DFT results

* amorphous InGaZnO4 of low density (5.53 g/cm³), Zn atom (bonded to 3 O and 1 H; to 3 O without the defect; 1.72 Å from the defect) at interstitial H (charge -1; as H on metal; nearest metals Zn at 1.7 Å, Zn at 1.7 Å, Ga at 3.3 Å, Zn at 3.5 Å and In at 3.7 Å): DFT (r2SCAN) (remark: not checked against measurements; a learned potential made the glass; usually not the lowest form at this charge; without the cell's charged background, about 0.2 eV higher per unit of positive charge; with the core hole its sign may differ) Zn 1s binding energy shift in the initial-state approximation, relative to the Zn mean in the pristine film -0.25 eV, Zn 1s BE shift (initial state only, same atom, defective minus pristine) -0.33 eV